DFT results

r2SCAN gives Fe5Al4Si (space group P4/mmm, tetragonal) a theoretical E_gap of 0.00 eV. r2SCAN gives the phosphorus–phosphorus complex (P_C–P_C) in diamond (C) a lowest energy found relative to the nearest-neighbour configuration for defects 2.52 Å apart in charge state +2 of -1.79 eV, a lowest energy found relative to the nearest-neighbour configuration for defects 2.95 Å apart in charge state +2 of -1.95 eV and a lowest energy found relative to the nearest-neighbour configuration for defects 3.56 Å apart in charge state +2 of -2.02 eV.